Calculated properties

With PET-OMAD-S (machine-learned potential), we obtain for Ir2NiCu2Al5 [Cm] (+1.5% biaxial strain in the (010) plane) an energy relative to the unstrained structure of 4.995 meV atom⁻¹ and a mean in-plane stress σ_∥ (positive = tensile) of 3.637 GPa.

With r²SCAN-L, we obtain for α-WO₃ [P4/ncc] (+3.6% uniaxial strain along [100], other dimensions held) an energy relative to the unstrained structure of 7.327 meV atom⁻¹ and a uniaxial normal stress (compression negative) of 5.204 GPa.

Calculations on stannite Cu₂CdSiTe₄ [I-42m] (-4.5% biaxial strain in the (100) plane) with MACE-MPA-0 (machine-learned potential) yield an energy relative to the unstrained structure of 19.77 meV atom⁻¹ and a mean in-plane stress σ_∥ (positive = tensile) of -2.474 GPa.

With GGA-PBEsol, we obtain for ilmenite CdSnO₃ [R-3] (+2% uniaxial strain along [11-20], other dimensions held) an energy relative to the unstrained structure of 4.105 meV atom⁻¹ and a uniaxial normal stress (compression negative) of 5.003 GPa.

Calculations on C18H12Br4 [P-1] (+1.2% biaxial strain in the (001) plane) with r²SCAN+D3(BJ) yield an energy relative to the unstrained structure of 0.197 meV atom⁻¹ and a mean in-plane stress σ_∥ (positive = tensile) of 0.173 GPa.

Calculations on Sn₃SeTe₂ [I4/mmm] (+1.5% uniaxial strain along [001], other dimensions held) with GGA-PBEsol yield an energy relative to the unstrained structure of 2.604 meV atom⁻¹ and a uniaxial normal stress (compression negative) of 1.839 GPa.

With r²SCAN, we obtain for UBi₂O₆ [P-3m1] (+0.5% biaxial strain in the (0001) plane) an energy relative to the unstrained structure of 0.536 meV atom⁻¹ and a mean in-plane stress σ_∥ (positive = tensile) of 1.236 GPa.

Calculations on Cs2KYBr6 [Fm-3m] (+2.4% biaxial strain in the (001) plane) with r²SCAN yield an energy relative to the unstrained structure of 5.071 meV atom⁻¹ and a mean in-plane stress σ_∥ (positive = tensile) of 0.828 GPa.

With HSE, we obtain for Eu2H3Cl [P-3m1] (+1.6% biaxial strain in the (0001) plane) (remark: doubtful: the result may have an error that comes from the set-up or the analysis) an energy relative to the unstrained structure of 1.050 meV atom⁻¹.

With r²SCAN+D3(BJ), we obtain for SnAu₂H₈ [P-1] (+0.8% uniaxial strain along [100]) an energy relative to the unstrained structure of 0.002 meV atom⁻¹ and a uniaxial normal stress (compression negative) of 0.243 GPa.

With PET-MAD-S 1.6 (machine-learned potential), we obtain for BaCu2S2 [I4/mmm] (-0.75% uniaxial strain along [110]) an energy relative to the unstrained structure of 0.219 meV atom⁻¹ and a uniaxial normal stress (compression negative) of -0.523 GPa.

Calculations on half-Heusler YNiSb (+1.6% biaxial strain in the (001) plane) with PET-MAD-S 1.6 (machine-learned potential) yield an energy relative to the unstrained structure of 6.901 meV atom⁻¹ and a mean in-plane stress σ_∥ (positive = tensile) of 3.134 GPa.